DFT results

1. tetragonal BaRhB (space group #129), (101) surface, 10.8 Å thick film: r2SCAN+SOC work function 3.10 eV
2. La5AgIn4 (space group P4/mmm), (110) surface, 5.2 Å film: DFT-HSE06 work function 2.77 eV
3. orthorhombic VNbO₄ (space group #35), (100) surface, 9.9 Å thick film: DFT-PBEsol work function 4.36 eV
4. monoclinic IrBiP (space group #14), (001) surface, 8.8 Å thick film: vdW-DF3-opt1 work function 4.71 eV
5. tetragonal Zr₂Sn (space group #139), (110) surface, 13.1 Å thick film: GAM work function 3.97 eV
6. hexagonal ScOsGe (space group #189), (10-10) surface, 6.0 Å thick film: HSEsol work function 4.12 eV
7. CaIr2B2 (space group Fddd), (010) surface, 9.2 Å film: r2SCAN+SOC work function 4.45 eV
8. NbMo4SSe9 (space group Cm), sheet, 2 layers: DFT-r2SCAN (remark: doubtful) work function 5.64 eV
9. orthorhombic In₃Te (space group #62), (001) surface, 6.5 Å thick film: BEEF-vdW work function 4.12 eV
10. Sc4Co2Au, (0001) film, about 14 Å thick (on the ordered crystal's own axes): DFT-HSE06 work function 2.78 eV
11. orthorhombic V₉Cu (space group #65), (010) surface, 4.0 Å thick film: HSE03 work function 4.40 eV
12. tetragonal VW₄Si₃ (space group #140), (101) surface, 6.4 Å thick film: DFT-PBEsol work function 4.63 eV
13. hexagonal Sc₃GaO (space group #194), (10-10) surface, 10.5 Å thick film: DFT-r2SCAN work function 3.97 eV
14. hexagonal ScPo (space group #194), (11-20) surface, 8.0 Å thick film: DFT (LDA) work function 3.57 eV
15. monoclinic Zr₃Zn₄In₂ (space group #12), (010) surface, 8.8 Å thick film: DFT-PBEsol work function 4.38 eV
16. Zr2Ti3RuN6 (space group C2/m), (010) surface, 9.2 Å film: DFT-PBEsol work function 3.22 eV
17. Ta₃W, (110)-oriented slab, roughly 9 Å in thickness, outermost W sites occupied by Mo: DFT-HSE06 work function 4.80 eV
18. MnFe7 (space group Cmmm), (100) surface, 6.9 Å film: DFT-r2SCAN work function 3.66 eV
19. Ni5Ga6 (space group Immm), (001) surface, 5.9 Å film: DFT-r2SCAN work function 4.74 eV
20. tetragonal SrPdAuSi₂ (space group #119), (100) surface, 6.5 Å thick film: DFT-r2SCAN work function 3.85 eV
21. rhombohedral VB₃ (space group #166), (11-20) surface, 4.4 Å thick film: r2SCAN+D3(BJ) work function 4.84 eV
22. Y3CoAl3Sn2 (space group P-62m), (10-10) surface, 12.4 Å film: DFT-PBEsol work function 3.51 eV
23. tetragonal Sc₂NiGa (space group #123), (110) surface, 4.5 Å thick film: DFT-HSE06 work function 3.59 eV
24. Ni2AgSn (space group Ama2), (100) surface, 6.6 Å film: DFT-HSE06 work function 4.48 eV
25. C40 TiSi₂ (space group #180), (0001) surface, 10.9 Å thick film: HSE03 work function 3.72 eV; vs experimental value: TiSi2 (Fddd): work function = 3.95 eV
26. monoclinic HfVS₂Se₂ (space group #6), two-dimensional (2D) nanosheet, 2 monolayers: DFT (LDA) (remark: doubtful) work function 5.86 eV
27. AuCuZn2 (space group Pmmn), (100) surface, 11.0 Å film: DFT (LDA) work function 5.02 eV
28. tetragonal Np₂Se₅ (space group #137), (001) surface, 10.3 Å thick film: rVV10 work function 4.47 eV
29. cubic Rb₂NaRuF₆ (space group #225), (110) surface, 9.0 Å thick film: DFT-PBEsol work function 3.93 eV
30. Ta₂WMn, (100)-oriented slab, roughly 9 Å in thickness, corresponding to a {110} face of the cubic parent: DFT-r2SCAN work function 4.76 eV
31. monoclinic W₂STe₃ (space group #6), two-dimensional (2D) nanosheet, 2 monolayers: r2SCAN+rVV10 (remark: doubtful) work function 4.42 eV
32. Ba3LaO4 (space group C2/m), (010) surface, 5.7 Å film: DFT-HSE06 work function 2.34 eV